r²SCAN+SOC predicts that a Sn-for-Mg substitution in MgNi₂AuN (P4/mmm) (on 1 of 6 sublattice sites) has a near-Fermi-level density of states (DOS, window half-width ≈ 0.4 eV) of 0.637 states/eV per atom. GGA-PBEsol predicts that a neutral Ir monovacancy in Ba₂IrO₄ (I4/mmm) (supercell size: 35 atoms) has a near-Fermi-level density of states (DOS, window half-width ≈ 0.4 eV) of 0.558 states/eV per atom. HSE06+D3(BJ) predicts that a Sc-for-Zr substitution in 1T-zirconium ditelluride (on 1 of 9 sublattice sites) has a near-Fermi-level density of states (DOS, window half-width ≈ 0.4 eV) of 0.152 states/eV per atom. GGA-PBEsol predicts that VW4Si3 (I4/mcm) has a near-Fermi-level density of states (DOS, window half-width ≈ 0.4 eV) of 0.537 states/eV per atom, a Hill shear modulus of 141.2 GPa, a VRH-averaged elastic modulus E of 361.5 GPa, an elastic modulus C11 of 477.9 GPa, an elastic modulus C12 of 196.3 GPa and an elastic modulus C13 of 172.5 GPa. SOGGA predicts that a neutral Hf antisite on the Ti site (site 2 of 3) in HfTi₅N₆ (P4/mmm) (supercell size: 48 atoms) has a near-Fermi-level density of states (DOS, window half-width ≈ 0.4 eV) of 0.404 states/eV per atom. HSE predicts that a F-for-O substitution (site 2 of 3) in Ba₂Ir₃O₈ (C2/m) (on 1 of 16 sublattice sites) (remark: doubtful: the average over energy may be far from the value at the Fermi level itself, and can even change the other way) has a near-Fermi-level density of states (DOS, window half-width ≈ 0.4 eV) of 0.203 states/eV per atom. HSE03 predicts that a neutral Al vacancy (next to 3 Cu and 3 Pt) in Pt2NiCuAl6 (P3m1) (30-atom cell) has a near-Fermi-level density of states (DOS, window half-width ≈ 0.4 eV) of 0.206 states/eV per atom. mBEEF gives Rh₂Ga₅ (P1̄) a near-Fermi-level density of states (DOS, window half-width ≈ 0.4 eV) of 0.211 states/eV per atom. r²SCAN predicts that Nb₄Pd₃PtGe₄ (Pm) has a near-Fermi-level density of states (DOS, window half-width ≈ 0.4 eV) of 0.542 states/eV per atom, a Hill shear modulus of 66.60 GPa, a VRH-averaged elastic modulus E of 179.2 GPa, an E_mix (ref. NbPtGe and NbPdGe, both Pnma) of -3.152 meV/atom, a VRH Poisson's ratio of 0.345 and a longitudinal acoustic velocity (polycrystalline average) of 5.246 km s⁻¹. HSE predicts that Ta6Mo (R-3m) has a near-Fermi-level density of states (DOS, window half-width ≈ 0.4 eV) of 0.912 states/eV per atom. r²SCAN gives Si substituting for C (site 1 of 2) in Ta3Nb4C2N5 (P3m1) (16.7% Si) a near-Fermi-level density of states (DOS, window half-width ≈ 0.4 eV) of 0.396 states/eV per atom. r²SCAN+rVV10 gives Ti₂FeIr₂PdAl₂ (P4̄m2) a near-Fermi-level density of states (DOS, window half-width ≈ 0.4 eV) of 0.440 states/eV per atom, a spin polarization around the Fermi energy of 23.35 % and a largest local spin magnetic moment μ_spin of 1.625 Bohr magnetons. vdW-DF2 gives Ti5O9 (P-1) a near-Fermi-level density of states (DOS, window half-width ≈ 0.4 eV) of 0.576 states/eV per atom, a spin polarization around the Fermi energy of 22.14 % and a largest local spin magnetic moment μ_spin of 0.472 Bohr magnetons. DFT-LDA predicts that an Au-for-Pt substitution (next to 6 Al and 3 Zr) in ZrPtAl (P6̄2c) (on 1 of 12 sublattice sites) has a near-Fermi-level density of states (DOS, window half-width ≈ 0.4 eV) of 0.476 states/eV per atom. r²SCAN gives a neutral Al monovacancy in La₅GaAl₂ (I4/mcm) (supercell size: 32 atoms) a near-Fermi-level density of states (DOS, window half-width ≈ 0.4 eV) of 1.025 states/eV per atom. GGA-PBEsol predicts that a neutral native Cs interstitial in Cs₂Cd₂AsBi (P4mm) (supercell size: 24 atoms) has a near-Fermi-level density of states (DOS, window half-width ≈ 0.4 eV) of 0.182 states/eV per atom. HSE predicts that Rh₃Al (P4/mbm) has a near-Fermi-level density of states (DOS, window half-width ≈ 0.4 eV) of 0.524 states/eV per atom. r²SCAN+SOC predicts that a neutral In monovacancy (site 1 of 5) in In₁₂GaSn₃ (P4/mmm) (supercell size: 32 atoms) has a near-Fermi-level density of states (DOS, window half-width ≈ 0.4 eV) of 0.483 states/eV per atom. r²SCAN predicts that a Ge-for-Sn substitution in ZrAgZnSn (Pmmm) (on 1 of 8 sublattice sites) has a near-Fermi-level density of states (DOS, window half-width ≈ 0.4 eV) of 0.333 states/eV per atom. HSE predicts that VAu₃ (Pm3̄m) (remark: doubtful) has a near-Fermi-level density of states (DOS, window half-width ≈ 0.4 eV) of 0.368 states/eV per atom. HSE predicts that an In-for-Ga substitution (10-fold site) in YRuGa₃ (Pm3̄m) (on 1 of 18 sublattice sites) has a near-Fermi-level density of states (DOS, window half-width ≈ 0.4 eV) of 0.327 states/eV per atom. SCAN predicts that Ga substituting for Ge in ZrRh3Ge2 (P63/mmc) (1 in 12) has a near-Fermi-level density of states (DOS, window half-width ≈ 0.4 eV) of 0.306 states/eV per atom. GGA-PBEsol gives SrMg₂Pd (Cmcm) a near-Fermi-level density of states (DOS, window half-width ≈ 0.4 eV) of 0.548 states/eV per atom. rev-vdW-DF2 gives a Ta-for-Nb substitution in 1T-niobium disulfide (P3̄m1) (on 1 of 9 sublattice sites) a near-Fermi-level density of states (DOS, window half-width ≈ 0.4 eV) of 0.509 states/eV per atom.